mullite-type Bi2Ga4O9; r2SCAN; elastic constant (C44) 68.3 GPa; elastic constant (C55) 45.3 GPa; elastic constant (C66) 77.3 GPa
tantalum nickel phosphide (Ta4NiP) in I422; r2SCAN; elastic constant (C11) 423 GPa; elastic constant (C12) 160 GPa; elastic constant (C13) 149 GPa; elastic constant (C33) 416 GPa; elastic constant (C44) 156 GPa; elastic constant (C66) 147 GPa
silver iridium oxide (Ag2IrO4) in C2/m; r2SCAN; elastic constant (C44) 21.0 GPa; elastic constant (C55) 60.0 GPa; elastic constant (C66) 33.9 GPa; elastic constant (C15) 23.6 GPa; elastic constant (C25) 18.9 GPa; elastic constant (C35) 58.4 GPa
Hf-Cu-Al compound HfCu6Al in Pmm2; r2SCAN; elastic constant (C11) 250 GPa; elastic constant (C12) 109 GPa; elastic constant (C13) 102 GPa; elastic constant (C22) 219 GPa; elastic constant (C23) 118 GPa; elastic constant (C33) 232 GPa
Zr-Au-Ga compound Zr2AuGa3 in Cm; r2SCAN; elastic constant (C44) 86.4 GPa; elastic constant (C55) 60.1 GPa; elastic constant (C66) 77.2 GPa; elastic constant (C15) -3.3 GPa; elastic constant (C25) 13.5 GPa; elastic constant (C35) -5.2 GPa
W2NiRu in P4/mmm; r2SCAN; elastic constant (C11) 397 GPa; elastic constant (C12) 307 GPa; elastic constant (C13) 218 GPa; elastic constant (C33) 468 GPa; elastic constant (C44) 178 GPa; elastic constant (C66) 239 GPa
C4H8AgNO3S2 in P21/c; r2SCAN+rVV10; elastic constant (C44) 8.7 GPa; elastic constant (C55) 5.5 GPa; elastic constant (C66) 1.9 GPa; elastic constant (C15) -1.4 GPa; elastic constant (C25) 0.0 GPa; elastic constant (C35) -1.1 GPa
Cr-Pd compound Cr3Pd7 in C2/m; r2SCAN; elastic constant (C44) 85.5 GPa; elastic constant (C55) 44.3 GPa; elastic constant (C66) 81.7 GPa; elastic constant (C15) 17.1 GPa; elastic constant (C25) 6.9 GPa; elastic constant (C35) -21.8 GPa
MgTiFe4 in F-43m; r2SCAN; elastic constant (C11) 158 GPa; elastic constant (C12) 80.9 GPa; elastic constant (C44) 77.5 GPa
L12 UAl3; r2SCAN; elastic constant (C11) 166 GPa; elastic constant (C12) 49.4 GPa; elastic constant (C44) 76.7 GPa
Mn2RhPt in I4/mmm; r2SCAN; elastic constant (C11) 237 GPa; elastic constant (C12) 113 GPa; elastic constant (C13) 134 GPa; elastic constant (C33) 249 GPa; elastic constant (C44) 118 GPa; elastic constant (C66) 110 GPa
CaPt2O6 in P-31m; r2SCAN; elastic constant (C11) 225 GPa; elastic constant (C12) 129 GPa; elastic constant (C13) 75.3 GPa; elastic constant (C33) 96.8 GPa; elastic constant (C44) 47.8 GPa; elastic constant (C15) 7.4 GPa
lithium barium magnesium germanide (Li2BaMg2Ge2) in R-3m; r2SCAN; elastic constant (C11) 94.0 GPa; elastic constant (C12) 17.4 GPa; elastic constant (C13) 11.4 GPa; elastic constant (C33) 95.8 GPa; elastic constant (C44) 26.0 GPa; elastic constant (C14) 4.5 GPa
lanthanum palladium germanide (La2Pd3Ge2) in C2/m; r2SCAN; elastic constant (C11) 157 GPa; elastic constant (C12) 83.5 GPa; elastic constant (C13) 46.3 GPa; elastic constant (C22) 144 GPa; elastic constant (C23) 69.1 GPa; elastic constant (C33) 180 GPa
strontium zinc hafnium selenide (Sr2ZnHfSe5) in Cmc21; r2SCAN+rVV10; elastic constant (C44) 24.5 GPa; elastic constant (C55) 35.4 GPa; elastic constant (C66) 30.5 GPa
Y-Fe-Al compound YFeAl3 in Pnma; r2SCAN; elastic constant (C11) 164 GPa; elastic constant (C12) 38.0 GPa; elastic constant (C13) 52.3 GPa; elastic constant (C22) 164 GPa; elastic constant (C23) 61.6 GPa; elastic constant (C33) 160 GPa
As2Te2S in P-1; r2SCAN+rVV10; elastic constant (C11) 35.1 GPa; elastic constant (C12) 12.0 GPa; elastic constant (C13) 9.2 GPa; elastic constant (C22) 48.7 GPa; elastic constant (C23) 10.1 GPa; elastic constant (C33) 30.1 GPa
SrAg in Cmcm; r2SCAN; elastic constant (C44) 19.4 GPa; elastic constant (C55) 16.9 GPa; elastic constant (C66) 15.7 GPa
C8H6N2O2 in P-1; r2SCAN+rVV10; elastic constant (C45) -2.0 GPa; elastic constant (C46) -3.2 GPa; elastic constant (C56) 4.2 GPa
Ca-Sc-Ag compound Ca2ScAg2 in P4/mbm; r2SCAN; elastic constant (C11) 69.8 GPa; elastic constant (C12) 31.4 GPa; elastic constant (C13) 38.6 GPa; elastic constant (C33) 54.4 GPa; elastic constant (C44) 26.6 GPa; elastic constant (C66) 19.4 GPa
ScTi2VO6 in P1; r2SCAN+U; elastic constant (C24) 2.5 GPa; elastic constant (C25) -4.4 GPa; elastic constant (C26) -3.5 GPa; elastic constant (C34) 5.3 GPa; elastic constant (C35) 7.2 GPa; elastic constant (C36) 1.2 GPa
SbTe2 in P-3m1; r2SCAN+rVV10 (remark: elastically unstable); elastic constant (C11) 52.3 GPa; elastic constant (C12) 46.6 GPa; elastic constant (C13) 23.2 GPa; elastic constant (C33) 28.5 GPa; elastic constant (C44) -1.5 GPa; elastic constant (C14) -3.1 GPa
NiB4 in R-3m; r2SCAN; elastic constant (C11) 415 GPa; elastic constant (C12) 121 GPa; elastic constant (C13) 179 GPa; elastic constant (C33) 578 GPa; elastic constant (C44) 212 GPa; elastic constant (C14) 22.9 GPa
PBr7 in Pnma; r2SCAN+rVV10; elastic constant (C11) 21.1 GPa; elastic constant (C12) 10.7 GPa; elastic constant (C13) 15.6 GPa; elastic constant (C22) 13.0 GPa; elastic constant (C23) 7.0 GPa; elastic constant (C33) 19.5 GPa